Compound & Space group & System & Method & Remark & Result \\
\hline
PbNi(BO₃)₂ & R3̄ & - & hybrid DFT (HSE06) & the magnetic order is undecided & magnetization M 0.00 Bohr magnetons per atom \\
Pr₃ErO₆ & R3̄ & - & DFT (r2SCAN) & - & enthalpy of formation -3.68 eV/atom \\
Mg2HgS3 & Cmc21 & (310) surface & DFT (r2SCAN) & - & E_surf 0.47 J m⁻² \\
Sr₂BeP₂ & Cmc2₁ & - & hybrid DFT (HSE06) & - & calculated direct gap Eg^dir 1.31 eV; calculated band-gap energy (incl. SOC) 0.25 eV; calculated density 3.32 g cm⁻³; energy relative to competing phases 48 meV/atom \\